Simulation summary

Within r²SCAN+rVV10, GaEt3 adsorbed on a free monolayer of WSe2 (intact molecule, surface coverage 0.66 nm^-2) is found to have a sum of the net atomic Bader charges over the adsorbate of -0.05 e and an adsorption-induced vacuum level shift of 0.02 eV. Within B2GP-PLYP-D3(BJ)//ωB97X-D3(BJ), the gas-phase dissociative electron attachment e⁻ + GeF4(PMe3) → GeF3(PMe3)⁻ (as loosely held pieces) + F (remark: not checked against measurements) is found to have a thermochemical threshold Eth(0 K) of 2.03 eV. the gas-phase reaction SbH2(OEt) → SbH3 + MeCHO was studied in transition-state theory on CCSD(T)//PBE0-D3(BJ) (remark: not checked against measurements), where its log10(k∞/s⁻¹) at 200 °C equals -12.3, its log10(k∞/s⁻¹) at 300 °C equals -7.8 and its log10(k∞/s⁻¹) at 400 °C equals -4.6. Within r²SCAN-D4/SMD//B3LYP-D4 with 12 explicit outer waters, the aqueous equilibrium [RuF5(H2O)]²⁻ ⇌ [RuF5(OH)]³⁻ + H⁺ (remark: the same calculation in ωB97M-V/SMD missed its lab check; the method's mean absolute error on like measurements is 2.6 log units) is found to have a −log₁₀ Ka (T = 25 °C) of 9.0. Within r²SCAN+rVV10, a free-standing fluorite (Fm-3m) CeO2(100) slab with 5 cation layers (before adsorption) (remark: not checked against measurements) is found to have a layer-averaged bond length for cation layer 1 (layer 1 outermost, both faces averaged) of 2.244 Å, a layer-averaged bond length for cation layer 2 (layer 1 outermost, both faces averaged) of 2.333 Å and a layer-averaged bond length for cation layer 3 (layer 1 outermost, both faces averaged) of 2.342 Å. Y_Si in diamond cubic Si (Fd-3m) (charge 0, spin 1/2, about C1 symmetry, nucleus: Si with 4 Si at 2.32 to 2.37 Å, 2.32 Å from the atom with the most spin) was studied in HSE06 (remark: sensitive to the k-mesh), where its spin-up minus spin-down electron count in the atom's Voronoi cell equals 0.023 electrons, its Ns↑ − Ns↓ in the atom's PAW sphere equals 0.003 electrons, its atomic p spin population ρp (PAW sphere) equals 0.004 electrons and its d contribution to the site's PAW-sphere spin magnetisation equals 0.002 electrons. fluorine interstitial defect in amorphous In-Ga-Zn oxide of metal composition In:Ga:Zn = 5:1:6 (fluoride site at q = -1, bond lengths F–Zn 2.20 Å, F–In 2.21 and 2.26 Å, Fermi level at the CBM, relative to ½F2) was studied in r2SCAN (remark: a learned potential made the glass; not checked against measurements; one site in one model; includes a lasting rearrangement of the glass), where its defect formation energy E^f[X^q] for q = -1 equals -2.86 eV. An In atom (bonded to 6 O; 3.93 Å from the defect) at interstitial H (charge -1; as a hydroxyl; nearest metals Zn at 2.4 Å, Ga at 2.5 Å, Zn at 2.6 Å, Ga at 2.7 Å and Zn at 2.7 Å) in amorphous multicomponent oxide with In, Ga and Zn cations in a mole ratio of 1:2:1 was studied in HSE06 on r²SCAN geometries (remark: such values missed their lab check, which had only other elements; a learned potential made the glass; it may ionize in a larger cell; metals trap two of the electrons, and in HSE06 such forms are almost never as stable as charge +1; the sign means little, as η is near 1), where its ¹¹⁵In quadrupole coupling C_Q (eQV_zz/h) equals 122 MHz. the dissociation of adsorbed BH3 into adsorbed BH2 and H on B-precovered Mo(110) (23.2 B atoms per nm²) (1.12 nm² surface supercell) was studied in rev-vdW-DF2 (remark: this method missed its lab check on clean surfaces' barriers; an adsorbed state may be short-lived), where its reverse activation barrier from the separately adsorbed products equals 0.47 eV. Within r2SCAN, an added zinc atom in amorphous silicon oxycarbide with 9% C and no H (EF = (E_VBM + E_CBM)/2) (remark: not checked against measurements; the glass is a bond-switching model; no lower charge was tried) is found to have a most stable charge state of 0.00 e. The reaction Hf(NEtMe)4 → HfC12H32N4(H)* (in which the surface's O-H bond parts, with what it took from the surface in brackets; Hf(NEtMe)4 = tetrakis(ethylmethylamido)hafnium) at a full inhibitor layer of butylphosphonic acid (bound by BuPO3H2 + OH* → PC4H10O3* + H2O; 3.3 per nm²), less one molecule per cell, on amorphous HfO2 with 6.7 OH per nm² (1.19 nm² cell) was studied in ωB97M-V//r²SCAN+rVV10 (remark: not checked against measurements; one patch of a glass that a learned potential made), where its ΔEr for forming the adsorbed products from the non-interacting reactants equals -2.22 eV. Tricarbonyl(trimethylenemethane)ruthenium adsorbed on a full inhibitor layer of butylphosphonic acid (bound by BuPO3H2 + OH* → PC4H10O3* + H2O; 3.4 per nm²), less one molecule per cell, on amorphous SiO2 with 4.1 OH per nm² (1.45 nm² cell) was studied in transition-state theory on ωB97M-V//r²SCAN+rVV10 (remark: not checked against measurements; one patch of a glass that a learned potential made; the slab has a lower form; with estimated vibrations), where its Arrhenius activation energy for molecular desorption (250 °C) equals 0.70 eV, its log10 of the rate coefficient for molecular desorption in s⁻¹ at 150 °C equals 9.2, its log10 of the rate coefficient for molecular desorption in s⁻¹ at 250 °C equals 10.8 and its log10 of the rate coefficient for molecular desorption in s⁻¹ at 350 °C equals 11.9. Within r2SCAN, HfO2:Si (Pca2₁, Si on 6.25% of cation sites) (one Hf30Si2O64 quasi-random supercell as a single-domain (111) film, equibiaxial strain of -1%, Voigt axes set with 1 on the long axis and 3 on the polarization vector counted from the fluorite structure) (remark: not checked against measurements; the polar phase is strongly distorted) is found to have a 33 component of the piezoelectric stress tensor e of -1.71 C m⁻², a 31 component of the piezoelectric stress tensor e of -2.23 C m⁻², a 32 component of the piezoelectric stress tensor e of -1.32 C m⁻², a 15 component of the piezoelectric stress tensor e of -0.47 C m⁻² and a 24 component of the piezoelectric stress tensor e of 0.86 C m⁻². Within transition-state theory on optB88-vdW//r²SCAN+rVV10, bis(ethylcyclopentadienyl)ruthenium adsorbed on a full inhibitor layer of 1-hexyne (bound by BuCCH → C6H9* + ½ H2; 6.3 per nm²) on bare Ru(0001) (1.57 nm² cell, gas at 10 Pa) (remark: not checked against measurements; with estimated vibrations) is found to have a log10 of the equilibrium fractional coverage by the intact molecule at 250 °C, ignoring reactions of -7.6. Within r²SCAN ΔSCF, Bi_Ti in anatase TiO2 (charge +1, atom: O with 2 Ti at 1.93 to 2.01 Å and 1 Bi at 2.05 Å, 2.0 Å from the defect) (remark: such values missed their lab check) is found to have a change in oxygen 1s binding energy from its perfect-crystal value of 0.37 eV, an initial-state term of ΔEB(O 1s) (defective minus perfect crystal) of 0.35 eV and a ΔEB(O 1s) due to final-state effects (vs. the pristine host) of 0.02 eV. Within r²SCAN-D4//ωB97X-D3(BJ), the gas-phase dissociation GeH2(iBu) → GeH(iBu) + H (remark: not checked against measurements) is found to have a bond cleavage energy at 0 K of 2.53 eV.